Computed values

r2SCAN+U gives delafossite silver ferrite [R-3m] (T = 300 K) a frequency at 50% cumulative lattice thermal conductivity for 100 nm grains of 120 cm⁻¹ and a frequency at 90% cumulative lattice thermal conductivity for 100 nm grains of 270 cm⁻¹.
r2SCAN meta-GGA predicts that skutterudite-type NiSb3 has a root mean square electron velocity on the Fermi surface of 0.49 ×10⁶ m/s, a logarithmic moment ω_ln of the Eliashberg function of 12 meV, a root-mean-square phonon energy ħω_2 weighted by electron–phonon coupling of 15 meV, an Eliashberg function moment 2∫ω α²F(ω) dω of 91 meV², a phonon energy at 50% of the integrated e-ph coupling strength λ of 13 meV and a highest phonon energy ħω_max of 27 meV.
r2SCAN+SOC predicts that conduction-band electrons in TiAsO4F [C2/c] has a S at carrier concentration 1e+18 cm⁻³ and T = 900 K of -834 μV/K, a S at carrier concentration 1e+19 cm⁻³ and T = 900 K of -636 μV/K, a S at carrier concentration 1e+20 cm⁻³ and T = 900 K of -437 μV/K and a S at carrier concentration 1e+21 cm⁻³ and T = 900 K of -242 μV/K.
HSE06 hybrid DFT predicts that Zn4CdSe5 [R3m] has an ε_∞ of 6.10, a refractive index (RI) of 2.47, a Δn of 0.014, a R (below E_g) of 0.179 and an electronic polarizability α_e of 35.9 Å³ per formula unit.
r2SCAN+rVV10 gives InCdAgSe3 [Cm] a hull distance of 14 meV/atom, a cohesive energy per atom of 3.10 eV per atom and a density ρ of 5.67 g/cm3.
r2SCAN meta-GGA predicts that infinite-layer CuCaO2 (T = 300 K) has a lattice contribution to the thermal conductivity of 11 W/mK, a lattice contribution to thermal conductivity in the isotopically pure limit of 11 W/mK, a lattice thermal conductivity of a polycrystal with 100 nm grains of 8.4 W/mK, a lattice thermal diffusivity (D_lat) of 3.6 mm²/s, a C_V of 2.97 MJ/(m³ K) and a mode-heat-capacity-weighted average anharmonic linewidth as a percentage of frequency of 2.8.
GGA-PBEsol gives Hf5Te4 [I4/m] a root mean square electron velocity on the Fermi surface of 0.33 ×10⁶ m/s, a logarithmic moment ω_ln of the Eliashberg function of 10 meV, a root-mean-square phonon energy ħω_2 weighted by electron–phonon coupling of 13 meV, an Eliashberg function moment 2∫ω α²F(ω) dω of 68 meV², a phonon energy at 50% of the integrated e-ph coupling strength λ of 11 meV and a highest phonon energy ħω_max of 24 meV.
r2SCAN+U predicts that Ta2MnZn2O8 [C2/c] has an average phonon frequency of the Zn atoms of 179 cm⁻¹, an average phonon frequency of the Mn atoms of 186 cm⁻¹, an average phonon frequency of the Ta atoms of 176 cm⁻¹ and an average phonon frequency of the O atoms of 452 cm⁻¹.
r2SCAN meta-GGA gives NbInB2O6 [Pmn21] a NLO coefficient d_powder of 3.53 pm/V, a largest second-harmonic generation d coefficient for all-parallel polarisations of 6.27 pm/V and a Miller δ of 0.137 pm/V.
r2SCAN+SOC gives conduction-band electrons in Mg4Te3S [Pmm2] a maximum S²σ/τ at 300 K of 2.1 ×10¹⁰ W/(m K² s), a maximum S²σ/τ at 600 K of 7.9 ×10¹⁰ W/(m K² s) and a maximum S²σ/τ at 900 K of 17 ×10¹⁰ W/(m K² s).
r2SCAN meta-GGA predicts that B19 IrW has a vib. free energy (50 K) of 27 meV/atom, a vib. free energy (100 K) of 24 meV/atom, a vib. free energy (200 K) of 4 meV/atom, a vib. free energy (298 K) of -26 meV/atom, a vib. free energy (600 K) of -164 meV/atom and a vib. free energy (1000 K) of -406 meV/atom.
r2SCAN+rVV10 gives Hg2GeO4 [Fddd] an isochoric specific heat capacity (298 K) of 0.258 J/g·K.
r2SCAN meta-GGA gives SrAuO2 [C2/m] (at 300 K) a third-order force as a percentage of the second-order force for classical thermal displacements of 19, a percentage contribution of four-phonon processes to the scattering of heat-carrying phonons of 8 and a percentage of κ_lat carried by phonon coherences of 3.
r2SCAN and HSE06 gives InPdF6 [P-1] a wavenumber of the most intense infrared band of 530 cm⁻¹, an IR intensity of the most intense mode of 594 km/mol, a total infrared absorption intensity of 2187 km/mol and a frequency of the highest polar LO mode of 628 cm⁻¹.
HSE06+SOC predicts that Ba3Si2P4 [C2/c] has a σ/τ in the direction of maximum conductivity at zero doping and T = 600 K of 5.6e-05 ×10¹⁸ per Ω m s, a σ/τ in the direction of maximum conductivity at zero doping and T = 900 K of 0.0055 ×10¹⁸ per Ω m s, an undoped electrical conductivity normalised by relaxation time τ (second principal axis, 600 K) of 5.5e-05 ×10¹⁸ per Ω m s, an undoped electrical conductivity normalised by relaxation time τ (second principal axis, 900 K) of 0.0055 ×10¹⁸ per Ω m s, an undoped σ/τ along the least conducting axis at 600 K of 1.4e-05 ×10¹⁸ per Ω m s and an undoped σ/τ along the least conducting axis at 900 K of 0.0018 ×10¹⁸ per Ω m s.
r2SCAN+SOC gives SnMg2GeP4 [I-4] an a-axis Seebeck coefficient α_a (undoped, T = 900 K) of -109 μV/K and a Seebeck coefficient along c at zero doping and T = 900 K of -85 μV/K.